| compound | system | functional | remark | result |
|---|---|---|---|---|
| reaction Ru(acac)3* → Ru(CH3C(O)CC(CH3)O)(acac)2* + H* on Al-terminated RuAl(100) precovered with 14.9 Al per nm² | 1.61 nm² cell, acac: acetylacetonate | harmonic transition-state theory on RPBE//rev-vdW-DF2 | the barrier may be far too high, as the path may not begin at the reactant's lowest pose; the layer is metastable; the barrier may be too low, as DFT didn't follow the whole path; may be too fast, as any rise to the separated fragments isn't counted | lg(k$_{fwd}$/s⁻¹) at 200 °C -0.7; lg(k$_{fwd}$/s⁻¹) at 300 °C 1.9; lg(k$_{fwd}$/s⁻¹) at 400 °C 3.8; log10 of the reaction probability per gas-surface collision at 300 °C -13.0 |
| cleavage of HI* to H* + I* on Ir(111) with a preadsorbed F adlayer of areal density 13.6 nm⁻² | surface cell area 1.03 nm² | harmonic transition-state theory on rev-vdW-DF2 | this method missed its lab check on clean surfaces' barriers; an adsorbed state may be short-lived | lg(k$_{fwd}$/s⁻¹) at 200 °C 10.7; lg(k$_{fwd}$/s⁻¹) at 300 °C 11.0; lg(k$_{fwd}$/s⁻¹) at 400 °C 11.3 |
| the reaction Ni(tmeda)Cl2* + SiCl3* → Ni(tmeda)Cl* + SiCl4* on Ni/Si-terminated NiSi(010) (axes b < a < c) | tmeda: tetramethylethylenediamine | harmonic transition-state theory on rev-vdW-DF2 | this method missed its lab check on barriers | log10 of the site-normalized forward rate constant in s⁻¹ at unit coverages, 200 °C -4.3; log10 of the site-normalized forward rate constant in s⁻¹ at unit coverages, 300 °C -1.4; log10 of the site-normalized forward rate constant in s⁻¹ at unit coverages, 400 °C 0.7; log10 of the backward rate constant in site⁻¹ s⁻¹ at 300 °C and unit coverages 2.9 |
| dissociation of adsorbed H$_2$O$_2$ into OOH* and H* on Rh(111) bearing 1.3 hexafluoroacetylacetonate per nm² | 1.57 nm² cell, hfac: hexafluoroacetylacetonate | harmonic transition-state theory on r²SCAN+rVV10//rev-vdW-DF2 | the same calculation in rev-vdW-DF2 missed its lab check on clean surfaces' barriers; an adsorbed state may be short-lived; only an estimate, as no saddle converged; the slab's lower magnetic state isn't used; may be too fast, as any rise to the separated fragments isn't counted; a reactant or product has no intact minimum | lg(k$_{fwd}$/s⁻¹) at 200 °C 4.5; lg(k$_{fwd}$/s⁻¹) at 300 °C 5.8; lg(k$_{fwd}$/s⁻¹) at 400 °C 6.7 |
| reaction Zr(C2H5)Cp2Cl* + H* → ZrCp2Cl* + C2H6* on Al-terminated D023-ZrAl3(110) | - | harmonic transition-state theory on r²SCAN+rVV10//rev-vdW-DF2 | the same calculation in rev-vdW-DF2 missed its lab check on barriers; a lower minimum lies just before the saddle | log10 of the site-normalized forward rate constant in s⁻¹ at unit coverages, 200 °C 4.2; log10 of the site-normalized forward rate constant in s⁻¹ at unit coverages, 300 °C 5.6; log10 of the site-normalized forward rate constant in s⁻¹ at unit coverages, 400 °C 6.5 |
| the reaction MoCl5* + H* → MoCl4* + HCl* on Mo/Si-terminated tetragonal MoSi2(110) | - | harmonic transition-state theory on r²SCAN+rVV10//rev-vdW-DF2 | the same calculation in rev-vdW-DF2 missed its lab check on barriers; the saddle is only one stage's, and another may be higher; DFT didn't follow the whole path | log10 of the site-normalized forward rate constant in s⁻¹ at unit coverages, 200 °C -8.7; log10 of the site-normalized forward rate constant in s⁻¹ at unit coverages, 300 °C -4.9; log10 of the site-normalized forward rate constant in s⁻¹ at unit coverages, 400 °C -2.2; log10 of the backward rate constant in site⁻¹ s⁻¹ at 300 °C and unit coverages -0.1 |
| CHCHCHCHCHCH(ads) → CHCHCHCHCCH(ads) + H(ads) on the W(110) surface | - | harmonic transition-state theory on rev-vdW-DF2 | this method missed its lab check on barriers | lg(k$_{fwd}$/s⁻¹) at 200 °C 12.2; lg(k$_{fwd}$/s⁻¹) at 300 °C 12.3; lg(k$_{fwd}$/s⁻¹) at 400 °C 12.4; log10 of the backward rate constant in site⁻¹ s⁻¹ at 300 °C and unit coverages 3.3 |
| formation of CH$_2$OH* and H* from CH$_3$OH* on the Ru(0001) slab with Cp preadsorbed at a surface density of 1.3 nm⁻² | surface cell area 1.59 nm² | harmonic transition-state theory on r²SCAN+rVV10//rev-vdW-DF2 | the same calculation in rev-vdW-DF2 missed its lab check on clean surfaces' barriers | lg(k$_{fwd}$/s⁻¹) at 200 °C 6.3; lg(k$_{fwd}$/s⁻¹) at 300 °C 7.3; lg(k$_{fwd}$/s⁻¹) at 400 °C 8.0; log10 of the backward rate constant in site⁻¹ s⁻¹ at 300 °C and unit coverages 4.1 |
| the reaction HfCp2N* + H* → HfCpN* + CpH* on Hf/N-terminated HfN(100) | - | harmonic transition-state theory on RPBE//rev-vdW-DF2 | an adsorbate's ring lies on the surface, and has nearly left its metal; the saddle is only one stage's, and another may be higher; the barrier may be far too high, as the path may not begin at the reactant's lowest pose; DFT didn't follow the whole path | log10 of the site-normalized forward rate constant in s⁻¹ at unit coverages, 200 °C -7.8; log10 of the site-normalized forward rate constant in s⁻¹ at unit coverages, 300 °C -4.1; log10 of the site-normalized forward rate constant in s⁻¹ at unit coverages, 400 °C -1.5 |
| CH$_3$CCHC(CH$_2$)O* → CH$_3$CCHCCH$_2$* + O* on θ-CuAl$_2$(101) (Al/Cu-terminated) | - | harmonic transition-state theory on RPBE//rev-vdW-DF2 | - | lg(k$_{fwd}$/s⁻¹) at 200 °C 5.8; lg(k$_{fwd}$/s⁻¹) at 300 °C 7.1; lg(k$_{fwd}$/s⁻¹) at 400 °C 8.0; log10 of the backward rate constant in site⁻¹ s⁻¹ at 300 °C and unit coverages 0.3 |
| reaction MoCp(CO)2(NO)* + O* → Mo(CO)2(NO)* + cyclo[CH(O)CHCHCHCH]* on Mo(110) precovered with 11.4 O per nm² | surface cell area 1.75 nm² | harmonic transition-state theory on r²SCAN+rVV10//rev-vdW-DF2 | the same calculation in rev-vdW-DF2 missed its lab check on clean surfaces' barriers; the layer rearranges into a higher form than its reference, and a lower one may exist; the layer rearranges into a lower form than its reference; the layer has a lower arrangement that the search missed; the path's real top is probably higher; only an estimate, as no saddle converged; may be too fast, as any rise to the separated fragments isn't counted | log10 of the site-normalized forward rate constant in s⁻¹ at unit coverages, 200 °C -33.3; log10 of the site-normalized forward rate constant in s⁻¹ at unit coverages, 300 °C -25.0; log10 of the site-normalized forward rate constant in s⁻¹ at unit coverages, 400 °C -19.2 |
| surface reaction SiHCl$_3$* → SiCl$_3$* + H* over ZrSi$_2$(021), Si-terminated, axes c < a < b | - | harmonic transition-state theory on rev-vdW-DF2 | this method missed its lab check on barriers | lg(k$_{fwd}$/s⁻¹) at 200 °C 10.7; lg(k$_{fwd}$/s⁻¹) at 300 °C 10.9; lg(k$_{fwd}$/s⁻¹) at 400 °C 11.1; log10 of the backward rate constant in site⁻¹ s⁻¹ at 300 °C and unit coverages 0.0; log10 of the reaction probability per gas-surface collision at 300 °C -1.9 |